{"formula": "manganese titanium fluoride MnTi₂F₉", "sg": "C2/m, monoclinic", "xc": "r2SCAN+U", "dNN(Ti–F) [Å]": 1.85, "dNN(Mn–F) [Å]": 2.08}
{"formula": "AuTe₂Cl", "sg": "Cmcm, orthorhombic", "xc": "r2SCAN+rVV10", "dNN(Au–Te) [Å]": 2.69, "dNN(Au–Cl) [Å]": 3.00}
{"formula": "Hf₂AlN MAX phase", "sg": "P6₃/mmc, hexagonal", "xc": "r²SCAN", "dNN(Hf–N) [Å]": 2.24, "dNN(Hf–Al) [Å]": 2.93}
{"formula": "Zn₃SeS₂", "sg": "Cc, monoclinic", "xc": "r²SCAN", "dNN(Zn–S) [Å]": 2.33, "dNN(Zn–Se) [Å]": 2.43}